| Compound | Space group | Functional | Remark | Result |
|---|---|---|---|---|
| In3GaAlN5 | Cm, No. 8 | PBEsol | without LO-TO splitting | highest Γ-point phonon frequency 684 cm-1 |
| SrGeF6 | R-3 | PET-MAD-S 1.6 (machine-learned potential) | - | lowest optical phonon frequency at Γ (imaginary shown as negative) 94.07 cm-1 |